- gaseous TaF2, name: tantalum difluoride: ωB97M-V//ωB97X-D3(BJ) (remark: a ground state's spin is unsure) Ta 6s character of the excess-electron orbital in the relaxed anion 76 %, Ta 5d character of the excess-electron orbital in the relaxed anion 20 %, proportion of the added electron's orbital lying outside the occupied shells of the free atoms at the optimized anion geometry 4 %, rms radius of the added electron's orbital at the anion equilibrium geometry 2.2 angstrom
- gaseous TaOCl, name: chlorooxotantalum: ωB97M-V//ωB97X-D3(BJ) Ta 6s character of the excess-electron orbital in the relaxed anion 67 %, Ta 5d character of the excess-electron orbital in the relaxed anion 22 %, proportion of the added electron's orbital lying outside the occupied shells of the free atoms at the optimized anion geometry 7 %, rms radius of the added electron's orbital at the anion equilibrium geometry 2.0 angstrom